First-principles data

At the hybrid DFT (HSE06) level, KClF2 (space group R-3m) shows a conduction-band effective mass of 1.07 m_0.
At the DFT (r2SCAN) level, CrAlSe3 (space group Cmc21) shows a conduction-band effective mass of 0.78 m_0.